First-principles data

r2SCAN+SOC run on D022 NbGa3 (remark: The undoped crystal's own electrons and holes change the coefficient by 10 μV/K or more up to 10²¹ per cm³ at 300 K, up to 10²¹ at 600 K and up to 10²¹ at 900 K, and the second set's often at heavier doping and lower temperature too. Those values, of which some even have their sign reversed, hang on the overlap, and on giving electrons and holes the same relaxation time. HSE06 gives these bands no gap) finished: S_undoped(300 K) with DOS scattering = -21 uV/K, S_undoped(600 K) with DOS scattering = -30 uV/K, S_undoped(900 K) with DOS scattering = -25 uV/K
r2SCAN+U and HSE06 run on ZnCoFe4O8 in F-43m finished: piezoelectric stress coefficient e33 maximized over crystal orientation = 0.02 C/m², maximum longitudinal piezoelectric coefficient d33* = 0.1 pC/N, maximum shear piezoelectric response d_shear = 0.2 pC/N, magnitude of the hydrostatic piezoelectric coefficient dh = 0.0 pC/N, maximum longitudinal piezoelectric voltage coefficient = 0.8 mV m/N, square of the maximum thickness-mode electromechanical coupling factor = 0.0 %